Calculated properties

[r2SCAN] Mg₉Sr₂Y (R3̄m, no. 166): mean Bader basin volume (Sr) = 23.6 Å³, mean Bader basin volume (Y) = 25.9 Å³, mean Bader basin volume (Mg) = 29.2 Å³
[r2SCAN+rVV10] AgIn5Se4S4 (P-42m): mean Bader basin volume (Ag) = 23.4 Å³, mean Bader basin volume (In) = 19.9 Å³, mean Bader basin volume (Se) = 32.8 Å³, mean Bader basin volume (S) = 30.1 Å³
[r2SCAN+rVV10] BaBr₆Ge₂ (C2/m, no. 12): mean Bader basin volume (Ba) = 27.6 Å³, mean Bader basin volume (Ge) = 21.3 Å³, mean Bader basin volume (Br) = 37.5 Å³
[r2SCAN] Ni15CuSb4 (P4/mmm): mean Bader basin volume (Ni) = 11.3 Å³, mean Bader basin volume (Cu) = 10.7 Å³, mean Bader basin volume (Sb) = 16.1 Å³
[r2SCAN+U] Cl₂Cu₃O₆Se₂ (P1̄, no. 2): mean Bader basin volume (Cu) = 10.4 Å³, mean Bader basin volume (Se) = 15.7 Å³, mean Bader basin volume (Cl) = 30.5 Å³, mean Bader basin volume (O) = 13.2 Å³
[r2SCAN] In₂Zr (Pnma, no. 62): mean Bader basin volume (Zr) = 18.1 Å³, mean Bader basin volume (In) = 24.5 Å³
[r2SCAN] Ge₂Mg₂SrZn₂ (R3̄m, no. 166): mean Bader basin volume (Sr) = 21.0 Å³, mean Bader basin volume (Mg) = 6.3 Å³, mean Bader basin volume (Zn) = 21.3 Å³, mean Bader basin volume (Ge) = 34.2 Å³
[r2SCAN] Mn2PuSe4 (Cmcm): mean Bader basin volume (Mn) = 11.9 Å³, mean Bader basin volume (Pu) = 20.9 Å³, mean Bader basin volume (Se) = 28.0 Å³
[r2SCAN] Ni2AuAl (P4/mmm): mean Bader basin volume (Ni) = 14.1 Å³, mean Bader basin volume (Au) = 17.5 Å³, mean Bader basin volume (Al) = 5.5 Å³
[r2SCAN+rVV10] P₃Ra (C2/m, no. 12): mean Bader basin volume (Ra) = 30.6 Å³, mean Bader basin volume (P) = 24.5 Å³
[r2SCAN] FeGeMnRu (F4̄3m, no. 216): mean Bader basin volume (Mn) = 10.1 Å³, mean Bader basin volume (Fe) = 11.4 Å³, mean Bader basin volume (Ru) = 16.2 Å³, mean Bader basin volume (Ge) = 13.4 Å³
[r2SCAN] PSeY (Pnma, no. 62): mean Bader basin volume (Y) = 14.4 Å³, mean Bader basin volume (P) = 21.7 Å³, mean Bader basin volume (Se) = 27.9 Å³
[r2SCAN] BaHfN₄W (P2₁/m, no. 11): mean Bader basin volume (Ba) = 26.8 Å³, mean Bader basin volume (Hf) = 11.4 Å³, mean Bader basin volume (W) = 11.8 Å³, mean Bader basin volume (N) = 17.0 Å³
[r2SCAN] YZr₁₁ (P6/mmm, no. 191): mean Bader basin volume (Y) = 18.9 Å³, mean Bader basin volume (Zr) = 24.5 Å³
[r2SCAN] Bi₂MnTi₄ (I4/mcm, no. 140): mean Bader basin volume (Ti) = 12.7 Å³, mean Bader basin volume (Mn) = 19.2 Å³, mean Bader basin volume (Bi) = 35.0 Å³
[r2SCAN] AuCu₁₂Pd₃ (P4/mmm, no. 123): mean Bader basin volume (Pd) = 15.6 Å³, mean Bader basin volume (Cu) = 11.3 Å³, mean Bader basin volume (Au) = 17.9 Å³
[r2SCAN] La₂Mg₅ (Ibam, no. 72): mean Bader basin volume (La) = 33.4 Å³, mean Bader basin volume (Mg) = 26.6 Å³
[r2SCAN+rVV10] ordered TlBr₀.₂₅Cl₀.₇₅ (Pmmm, no. 47): mean Bader basin volume (Tl) = 27.7 Å³, mean Bader basin volume (Br) = 31.1 Å³, mean Bader basin volume (Cl) = 27.8 Å³
[r2SCAN] TaH2 (Fm-3m): mean Bader basin volume (Ta) = 13.4 Å³, mean Bader basin volume (H) = 4.8 Å³
[r2SCAN] Ru₃Ta₄V (Pmmm, no. 47): mean Bader basin volume (Ta) = 14.5 Å³, mean Bader basin volume (V) = 11.4 Å³, mean Bader basin volume (Ru) = 18.4 Å³
[r2SCAN+rVV10] Bi₆IrRh (P1̄, no. 2): mean Bader basin volume (Rh) = 20.6 Å³, mean Bader basin volume (Ir) = 23.5 Å³, mean Bader basin volume (Bi) = 28.7 Å³
[r2SCAN] LuNiSi₃ (Cmmm, no. 65): mean Bader basin volume (Lu) = 13.9 Å³, mean Bader basin volume (Ni) = 14.7 Å³, mean Bader basin volume (Si) = 16.5 Å³
[r2SCAN] Ag₃As₂Sr (C2/m, no. 12): mean Bader basin volume (Sr) = 19.4 Å³, mean Bader basin volume (Ag) = 19.5 Å³, mean Bader basin volume (As) = 25.6 Å³
[r2SCAN] nickel bismuthide (Cmcm, no. 63): mean Bader basin volume (Ni) = 13.7 Å³, mean Bader basin volume (Bi) = 23.7 Å³